First-principles data

Calculations on an O atom (bonded to 2 In and 1 Ga; 3.40 Å from the defect) at an O vacancy (charge 0; the missing O was bonded to 2 In and 1 Zn; nearest metals Zn at 1.6 Å, In at 1.9 Å, In at 2.5 Å, Ga at 3.0 Å and Ga at 3.5 Å) in amorphous InGaZnO4 of low density (4.75 g/cm³) with LAK on r²SCAN geometries (remark: such values missed their lab check; a learned potential made the glass) yield a ¹⁷O NMR quadrupolar coupling parameter C_Q of -4.70 MHz.